Simulation summary

| Crystal | Symmetry | System | Theory | Remark | Result |
|---|---|---|---|---|---|
| Pd5Al3 | Pbam, No. 55 | Cd-on-Pd substitution (CdPd) (next to 6 Al and 7 Pd), site fraction 1/20 | DFT-r2SCAN | - | energy of substitution 1.77 eV |
| WMn2 | P63/mmc | Mo substituting for Mn (site 1 of 2), 1 in 24 | DFT-HSE06 | doubtful: the cells may differ in a second way, such as a distortion that only some of them made, so their differences needn't come from the stated change | average DOS within approximately ±0.4 eV of the Fermi level 0.718 states/eV per atom |